r2SCAN gives Ge2IrRuY (I-4m2) a 4s orbital population per Ge atom (occupied states) of 1.3, an occupied Ge 4s band center relative to the Fermi level of -9.79 eV, a 4p orbital population per Ge atom (occupied states) of 2.8 and an occupied Ge 4p band center relative to the Fermi level of -4.09 eV.